{"compound": "Ti2In", "space_group": "P63/mmc", "method": "GGA-PBEsol", "bulk modulus K [GPa]": 116}
{"compound": "Sr2CaNi3Si6 (strontium calcium nickel silicide)", "space_group": "C2/m", "method": "GGA-PBEsol", "bulk modulus K [GPa]": 88}
{"compound": "Zr-Ti-Pt compound ZrTiPt", "space_group": "P4/nmm", "method": "PET-OMat-S (machine-learned potential)", "bulk modulus K [GPa]": 142}
{"compound": "Ba-La-Zn compound BaLaZn4", "space_group": "P6/mmm", "method": "PET-OMat-S (machine-learned potential)", "bulk modulus K [GPa]": 34}
{"compound": "Ba-Cd-Pt-Ga compound BaCdPt2Ga", "space_group": "I-4m2", "method": "GGA-PBEsol", "remark": "doubtful: it relaxed to a cell whose proportions differ from the given one's by over 8%", "bulk modulus K [GPa]": 89}
{"compound": "As2La3O", "space_group": "Immm", "method": "HSE06 hybrid DFT", "bulk modulus K [GPa]": 80}
{"compound": "Ca-Pt-Cu compound Ca2PtCu3", "space_group": "R-3m", "method": "GGA-PBEsol", "bulk modulus K [GPa]": 94}
{"compound": "Nb3N2 (niobium nitride)", "space_group": "R-3c", "method": "GGA-PBEsol", "bulk modulus K [GPa]": 294}
{"compound": "Bi2O2Te", "space_group": "I4/mmm", "method": "PET-OMAD-S (machine-learned potential)", "bulk modulus K [GPa]": 78}
{"compound": "Zr-Hf-Ru compound ZrHf2Ru3", "space_group": "P4/mmm", "method": "PET-MAD-S 1.6 (machine-learned potential)", "bulk modulus K [GPa]": 139}
{"compound": "Ba2AlO3Cl", "space_group": "P4/nmm", "method": "MACE-MPA-0 (machine-learned potential)", "bulk modulus K [GPa]": 54}
{"compound": "Al2InP2Sb", "space_group": "P3m1", "method": "PET-OMAD-S (machine-learned potential)", "bulk modulus K [GPa]": 64}